Calculated properties

formula  case  method  remark  total energy relative to the ferroelectric orthorhombic (Pca2_1) film [meV per formula unit]
tetragonal (P42/nmc) Hf0.5Zr0.5O2 with Ti on 6.25% of the cation sites  clamped to the polar phase's (111) plane at 0% biaxial strain, in its own lowest orientation, one quasi-random Hf15Zr15Ti2O64 cell  r²SCAN+rVV10  this method missed its lab check  38.4
ZrO2 in the tetragonal P42/nmc phase with 6.25% cerium substitution on the cation sublattice  clamped to the polar phase's (111) plane at -1% biaxial strain, in its own lowest orientation, one quasi-random Zr30Ce2O64 cell  r²SCAN+rVV10  this method missed its lab check  12.7
t-Hf0.5Zr0.5O2:Mg (P42/nmc) with 3.12% Mg on the cation sublattice and 1.56% charge-compensating V_O on the O sublattice  clamped to the polar phase's (001) plane at -1% biaxial strain, in its own lowest orientation, one quasi-random Zr16Hf15MgO63 cell  r²SCAN+rVV10  this method missed its lab check  38.3
Hf0.5Zr0.5O2 with the monoclinic P21/c crystal structure  clamped to the polar phase's (001) plane at 0% biaxial strain, in its own lowest orientation, one quasi-random Hf16Zr16O64 cell  HSE06 on r²SCAN+rVV10 geometries  not checked against measurements  -55.8